crystal  space group  case  method  result  experiment
PbBiInTe4  No. 119  -  GFN1-xTB (tight binding)  lowest zone-center optical phonon frequency (negative if imaginary) -71.79 cm^-1  -
ZrBeSi  P63/mmc  -  CHGNet 0.3.0 (machine-learned potential)  lowest zone-center optical phonon frequency (negative if imaginary) 61.92 cm^-1  -
hexagonal close-packed Mg  -  biaxially strained by +1.5% in the (10-10) plane  PET-OMAD-S (machine-learned potential)  lowest zone-center optical phonon frequency (negative if imaginary) 118.5 cm^-1  -
B1 NaCl  -  uniaxial strain ε = +2% along [001]  PBEsol  lowest zone-center optical phonon frequency (negative if imaginary) 142.2 cm^-1  -
MgGa2GeN4  No. 82  biaxially strained by +3% in the (110) plane  PBEsol  lowest zone-center optical phonon frequency (negative if imaginary) 193.1 cm^-1; average high-frequency dielectric constant 5.956  -
LiGaBr4  No. 65  -  PBE+D3(BJ)  lowest zone-center optical phonon frequency (negative if imaginary) -63.03 cm^-1  -
ThO2  No. 225  biaxially strained by +1% in the (001) plane  PBEsol  lowest zone-center optical phonon frequency (negative if imaginary) 271.1 cm^-1; average high-frequency dielectric constant 4.872; n_∞ (orientational average) 2.207; birefringence Δn (n_e − n_o) -0.018  unstrained ThO2 (Fm-3m): electronic permittivity = 4.3 (square of refractive index above lattice frequencies), refractive index = 2.17 (at 589 nm)
MnNiCo6  No. 123  -  MACE-MPA-0 (machine-learned potential)  lowest zone-center optical phonon frequency (negative if imaginary) 127.1 cm^-1  -